the Σ59 (553)[1-10] symmetric tilt grain boundary in rock-salt TiN / r²SCAN / shortest N-N distance: 2.49 Å / shortest N-Ti distance: 1.94 Å / shortest Ti-Ti distance: 2.71 Å